We ran PBEsol on HSE06 geometries on the W_Hf-Al_Zr associate in ordered Hf₀.₅Zr₀.₅O₂ [Pc] (polar orthorhombic phase, Hf and Zr in alternate (001) planes, charge -2, spin 3/2, about C1 symmetry, nucleus: W with 6 O at 2.08 to 2.24 Å, part of the defect and with the most spin) and found that its Voronoi spin population of the atom is 2.007 electrons.